Q: What does r2SCAN+rVV10 give for a shorted metal-ferroelectric-metal structure of Pca2_1 Hf0.5Zr0.5O2(001) with Au(110) as top and bottom electrodes (8 cation planes thick, ordered alloy, fcc Au strained to fit the film, abrupt single-domain model, polarization counted from cubic fluorite, at the interface that the polarization points away from) (remark: not checked against measurements; the electrode is strained by up to 6.0%; an electrode reconstructed; the film reconstructed here)?
A: The d_int (last cation plane of the film to first plane of the electrode) is 3.07 Å, the buckling of the first electrode layer is 0.45 Å, the σ_Bader (electrode half next to the interface) is 1.65 e/nm², the average Bader charge of the film's outermost O atoms is -1.21 e and the maximum height of the film's O atoms above its outermost cation plane is 1.32 Å.

Q: What does r2SCAN+rVV10 give for a parallel-plate capacitor of wurtzite-type AlN(0001) with both Pt(111) plates grounded (8 cation planes thick, fcc Pt strained to fit the film, abrupt single-domain model, with 1/3 H added for each outermost cation at its top interface, polarized toward the top interface, at the interface that the polarization points away from) (remark: not checked against measurements; an electrode reconstructed)?
A: The d_int (last cation plane of the film to first plane of the electrode) is 2.64 Å, the buckling of the first electrode layer is 0.33 Å, the σ_Bader (electrode half next to the interface) is 1.26 e/nm², the average Bader charge of the film's outermost N atoms is -1.94 e and the maximum height of the film's N atoms above its outermost cation plane is 0.53 Å.